DFT results

The (100) surface of W4Mn in I4/m (6.9 Å film) was studied in r2SCAN meta-GGA, where its surface formation energy equals 3.4 J/m^2.
The (100) facet of N2SbU2 in I4/mmm (7.6 Å slab) was studied in r2SCAN meta-GGA (remark: doubtful: it includes the strain energy of another functional's geometry), where its surface formation energy equals 1.6 J/m^2.
The (001) facet of Ir4Mn in I4/m (5.7 Å slab) was studied in PET-OMat-S (machine-learned potential) (remark: not the ground state), where its surface formation energy equals 2.9 J/m^2.
Within SevenNet-0 (machine-learned potential), the (10-11) facet of Ag2CaS2 in P-3m1 (9.5 Å slab) is found to have a surface formation energy of 0.3 J/m^2.
Within HSE06 hybrid DFT, the (100) facet of Hg2SeTe in Pmn2_1 (9.0 Å slab) (remark: doubtful: it includes the strain energy of another functional's geometry) is found to have a surface formation energy of 0.1 J/m^2.
Within PET-OMat-S (machine-learned potential), the (110) facet of FeIrTi2 in P4/mmm (6.3 Å slab) is found to have a surface formation energy of 2.1 J/m^2.
The (010) facet of Ca3Ni2Sn4 in C2/m (4.6 Å slab) was studied in MACE-MPA-0 (machine-learned potential), where its surface formation energy equals 0.7 J/m^2.
The (100) surface of SrAuBi2 in P4/nmm (4.7 Å film) was studied in MACE-MPA-0 (machine-learned potential), where its surface formation energy equals 0.4 J/m^2.
The (110) facet of AlGeNi in F-43m (3.9 Å slab) was studied in r2SCAN+rVV10, where its surface formation energy equals 1.6 J/m^2.
The (110) facet of NiRhZn2 in Fm-3m (8.2 Å slab) was studied in PET-OMat-S (machine-learned potential), where its surface formation energy equals 1.5 J/m^2.
The (11-20) facet of F6KPt in R-3m (3.8 Å slab) was studied in HSE06 hybrid DFT (remark: doubtful: it includes the strain energy of another functional's geometry), where its surface formation energy equals 0.0 J/m^2.
The (110) facet of NpSb2Y in P4/mmm (6.1 Å slab) was studied in PBEsol+SOC, where its surface formation energy equals 0.7 J/m^2.
Within PET-MAD-S 1.6 (machine-learned potential), the (110) facet of Rh4Sc in I4/m (4.3 Å slab) is found to have a surface formation energy of 2.4 J/m^2.
The (010) surface of GaNbO4 in P2/c (5.6 Å film) was studied in r2SCAN+D3(BJ)-ATM (remark: doubtful: the cells may differ in a second way, such as a distortion that only some of them made, so their differences needn't come from the stated change), where its surface formation energy equals 0.8 J/m^2.
The (001) facet of rock-salt PuSb (12.3 Å slab) was studied in DFT (PBEsol), where its surface formation energy equals 0.7 J/m^2.
The (010) facet of AgSbTe2 in C2/m (8.6 Å slab) was studied in r2SCAN meta-GGA, where its surface formation energy equals 0.3 J/m^2.
The (100) facet of GaRhV2 in I4/mmm (6.2 Å slab) was studied in r2SCAN meta-GGA, where its surface formation energy equals 2.4 J/m^2.
Within vdW-DF2, the (10-10) facet of FeSn2Y6 in P-62m (13.9 Å slab) (remark: doubtful: it includes the strain energy of another functional's geometry) is found to have a surface formation energy of 1.0 J/m^2.
Within r2SCAN meta-GGA, the (101) facet of γ-HZr in P4_2/mmc (8.1 Å slab) is found to have a surface formation energy of 1.6 J/m^2.
Within BEEF-vdW, the (100) facet of Ge2Sc in Cmcm (3.9 Å slab) (remark: doubtful: it includes the strain energy of another functional's geometry) is found to have a surface formation energy of 1.3 J/m^2.
The (001) facet of PbTe2 in Pa-3 (15.3 Å slab) was studied in DFT (PBEsol), where its surface formation energy equals 0.2 J/m^2.
The (11-20) facet of GeLaSeY in R3m (6.3 Å slab) was studied in HSE06 hybrid DFT (remark: doubtful: it includes the strain energy of another functional's geometry), where its surface formation energy equals 1.3 J/m^2.
The (101) surface of Co5Ga4Ge in P4/mmm (11.1 Å film) was studied in MACE-MPA-0 (machine-learned potential), where its surface formation energy equals 1.9 J/m^2.
Within r2SCAN+SOC, the (110) facet of Ge2MoSi2W in P4/mmm (4.6 Å slab) (remark: doubtful: it includes the strain energy of another functional's geometry) is found to have a surface formation energy of 2.0 J/m^2.
The (100) facet of GaO4Rh in I4_1md (9.5 Å slab) was studied in SevenNet-l3i5 (machine-learned potential), where its surface formation energy equals 0.8 J/m^2.
Within r2SCAN meta-GGA, the (100) facet of InPt4 in I4/m (6.3 Å slab) is found to have a surface formation energy of 1.7 J/m^2.
The (100) facet of CaPPd2Si in I4mm (4.1 Å slab) was studied in DFT-LDA (remark: doubtful: it includes the strain energy of another functional's geometry), where its surface formation energy equals 1.3 J/m^2.
The (11-20) surface of Mg2Ti4CN in P-3m1 (4.6 Å film) was studied in HSE06 hybrid DFT (remark: doubtful: it includes the strain energy of another functional's geometry), where its surface formation energy equals 2.1 J/m^2.
The (101) surface of Co2Cu2Al in I4/mmm (8.2 Å film) was studied in HSE06 hybrid DFT (remark: doubtful: it includes the strain energy of another functional's geometry), where its surface formation energy equals 1.3 J/m^2.
The (11-20) facet of C4MoSi2W in P3m1 (7.7 Å slab) was studied in r2SCAN meta-GGA, where its surface formation energy equals 2.1 J/m^2.
The (110) facet of NiRu2Sc3 in P4/mmm (6.7 Å slab) was studied in vdW-DF-cx (remark: doubtful: it includes the strain energy of another functional's geometry), where its surface formation energy equals 2.2 J/m^2.
Within vdW-DF2, the (010) facet of CCs in Pnma (7.4 Å slab) (remark: doubtful: it includes the strain energy of another functional's geometry) is found to have a surface formation energy of 0.3 J/m^2.